reaction Ru(Me-amd)2(CO)2* → Ru(Me-amd)(CO)2* + Me-amd* on Ru(0001) precovered with 1.3 Me-amd per nm², 1.59 nm² cell, Me-amd: N,N'-dimethylacetamidinate by harmonic transition-state theory on r2SCAN+rVV10//rev-vdW-DF2 (remark: the same calculation in rev-vdW-DF2 missed its lab check on clean surfaces' barriers; the search may have missed a lower arrangement of the layer; may be too fast, as any rise to the separated fragments isn't counted) -> log₁₀ of the forward rate constant kf (s⁻¹) at 200 °C 9.0, log₁₀ of the forward rate constant kf (s⁻¹) at 300 °C 9.7, log₁₀ of the forward rate constant kf (s⁻¹) at 400 °C 10.2, log₁₀ of the reaction probability per gas-surface collision at 300 °C, without blocking by the layer 0.0
glassy AlOF, ligand transfer F* + Hhfac → hfac* + HF, which hands hfac to a top Al atom (originally bonded to 4 F and 2 O), cell area 1.39 nm² by RPBE//r2SCAN+rVV10 (remark: not checked against measurements; one site of one small amorphous model; the starting site has a lower form) -> E_ads before reaction (negative = bound) 0.08 eV, overall reaction energy, separated reactants to separated products 1.49 eV
wurtzite AlN in P63mc, Co on Al's site, net spin 4 μB at charge 0 and 3 μB at charge -1 by r2SCAN (remark: such energies were too low in their lab check) -> vertical emission energy for radiative capture of an electron by the defect in charge state 0 2.46 eV, Franck-Condon photoionization energy for electron release from charge -1 3.63 eV, vertical photoluminescence energy for hole capture at charge -1 1.28 eV, E_opt (vertical), hole photoionization to the valence band from charge 0 2.45 eV
second intermediate in the aqueous oxidation of the Si-Sn bond of SiH3-SnH3 (a cluster model of SiGeSn) by HO2⁻, 3 further explicit waters, etchant at 1 mol/L, multistep oxidation; at this point: with the bond broken and a new group on the center by B3LYP-D4/C-PCM -> internuclear distance of the scissile Si–Sn bond to the leaving group 4.315 Å, new Si–O bond length 1.693 Å, angle of the new bond relative to the bond to the leaving group 72 deg
cleavage of fluorine from surface-bound Al(CH3)F2, with Al(CH3)F and F both staying adsorbed, on NiAl(100) terminated by aluminum by RPBE//rev-vdW-DF2 (remark: this method puts whole depositions too far uphill) -> reaction energy relative to isolated adsorbed species, without coadsorbate interactions -0.03 eV
heavily Be-doped 4H-SiC (P6_3mc) with 6.25% substitution on the C sublattice (3.0×10²¹ cm⁻³), neutral impurity under periodic boundary conditions, cubic-like (k) site surrounded by 4 Si, site-symmetry group 3m, cell held at the undoped r2SCAN lattice, without spin-orbit coupling by LAK on r2SCAN geometries (remark: not checked against measurements; another form is close in energy, and other methods may prefer it; the valence band edge is ill-defined) -> dopant-induced shift ΔE of the lowest-lying sublevel of the majority-spin valence-band edge -0.152 eV, spectral weight of the lowest majority-spin VBM-derived level 65 %, energy of the second-lowest majority-spin VBM-derived level relative to the undoped VBM 2.122 eV, share of the valence-band-edge spectral weight in its second-lowest split component (majority spin) 22 %
Si, substitutional Au atom paired with a substitutional Sn atom, total magnetic moment 2 μB for q = +1 and 1 μB for q = 0 by DD-r2SCAN (remark: the spin is unsure; such values missed their lab check) -> lattice relaxation energy in charge state +1, starting from the relaxed structure of charge state 0 0.14 eV, Huang–Rhys factor on the q = +1 potential energy surface, starting from the q = 0 structure 8.9, effective harmonic phonon energy of the q = +1 potential energy curve in the +1/0 configuration coordinate diagram 16 meV, lattice relaxation energy in charge state 0, starting from the relaxed structure of charge state +1 0.13 eV, Huang–Rhys factor on the q = 0 potential energy surface, starting from the q = +1 structure 8.4, effective harmonic phonon energy of the q = 0 potential energy curve in the +1/0 configuration coordinate diagram 15 meV
amorphous oxide of In and Ga in the atomic ratio 2:1, In atom (bonded to 6 O; 3.80 Å from the defect) at an O vacancy holding one H (charge +1; as H on metal; the missing O was bonded to 2 In and 2 Ga; nearest metals In at 1.9 Å, Ga at 2.0 Å, In at 2.1 Å, Ga at 2.9 Å and Ga at 3.6 Å) by r2SCAN (remark: not checked against measurements; a learned potential made the glass; includes a lasting rearrangement of the glass; without the cell's charged background, about 0.2 eV higher per unit of positive charge; with the core hole its sign may differ) -> initial-state In 1s core-level binding energy shift relative to the In average in the defect-free film 0.10 eV, In 1s binding energy shift in the initial-state approximation, relative to the same atom without the defect -0.15 eV